DFT results

Within DFT-r2SCAN, AuAs2 (Pa-3) (partner: MgO(001)) is found to have a work of adhesion to MgO(001) by r2SCAN of 0.19 J/m².
Au5Pd6As (Cmmm) (partner: MgO(001)) was studied in DFT-r2SCAN, where its work of adhesion to MgO(001) by r2SCAN equals 0.59 J/m².
Sn3Co2S3 (R-3) was studied in DFT-r2SCAN, where its work of adhesion to MgO(001) by r2SCAN equals 0.08 J/m², its energy of the interface with MgO(001) by r2SCAN equals 2.02 J/m² and its wetting ratio with MgO(001) by r2SCAN equals 0.04.
ScTe4 (P4/mcc) was studied in DFT-r2SCAN, where its work of adhesion to MgO(001) by r2SCAN equals 0.08 J/m².
Pd9TaSc2 (P4/mmm) was studied in DFT-r2SCAN, where its work of adhesion to MgO(001) by r2SCAN equals 1.22 J/m².
Hf3Co2Zn3 (P-62m) was studied in DFT-r2SCAN, where its work of adhesion to MgO(001) by r2SCAN equals 1.48 J/m².
CuMnZr4 (P4/mmm) (partner: MgO(001), face: (0 0 1)) was studied in DFT-r2SCAN, where its work of adhesion to MgO(001) by r2SCAN equals 1.88 J/m².
Ga3Rh2Fe3 (R3m) was studied in DFT-r2SCAN, where its work of adhesion to MgO(001) by r2SCAN equals 0.47 J/m² and its wetting ratio with MgO(001) by r2SCAN equals 0.16.
Nb3Te4 (P63/m) was studied in DFT-r2SCAN, where its work of adhesion to MgO(001) by r2SCAN equals 0.49 J/m² and its wetting ratio with MgO(001) by r2SCAN equals 0.50.
Within DFT-r2SCAN, Sc5HfN6 (C2/m) (partner: MgO(001), face: (1 0 -1)) is found to have a work of adhesion to MgO(001) by r2SCAN of 2.04 J/m².
Within DFT-r2SCAN, cementite-type Fe3B is found to have a work of adhesion to MgO(001) by r2SCAN of 0.77 J/m².
Within DFT-r2SCAN, B1 BiLa is found to have a work of adhesion to MgO(001) by r2SCAN of 0.26 J/m², an energy of the interface with MgO(001) by r2SCAN of 1.34 J/m² and a wetting ratio with MgO(001) by r2SCAN of 0.26.
Cd2Sn2As3N (C2) (partner: MgO(001), face: (1 0 0)) was studied in DFT-r2SCAN, where its work of adhesion to MgO(001) by r2SCAN equals 0.09 J/m², its wetting ratio with MgO(001) by r2SCAN equals 0.07 and its energy of the interface with MgO(001) by r2SCAN equals 1.62 J/m².